First-principles data

- Ge(001)-(2×1) with all other surface sites capped by H, reaction SiF4(g) → SiF3* + F* (dissociative adsorption) at the two atoms of one dimer (bare Ge and bare Ge), in-plane supercell area 2.56 nm²: HSE06-D3(BJ)//r2SCAN+rVV10 (remark: not checked against measurements) adsorption energy of the reactant before it reacts (negative values mean binding) -0.31 eV, E$_{rxn}$ (product vs. separated reactants) -0.72 eV
- ZnO, layered hexagonal, buckling suppressed by constraint, Y dopant on 4.17% and compensating V$_{cation}$ on 2.08% of cation sites, fully relaxed Zn$_{45}$Y$_{2}$O$_{48}$ supercell, one special quasi-random structure: HSE06 on r2SCAN+rVV10 geometries (remark: not checked against measurements) ΔE$_{VBM}$ with respect to the wurtzite phase (aligned at anion sites) -0.05 eV, ΔCBM vs. wurtzite, anion alignment 0.04 eV